* CuO, sheet, +1.2% uniaxial strain in its plane, at right angles to a shortest lattice vector: DFT (PBEsol) vacuum work function 5.04 eV
* InSbSe₂Te, two-dimensional (2D) nanosheet: DFT (PBE) vacuum work function 5.42 eV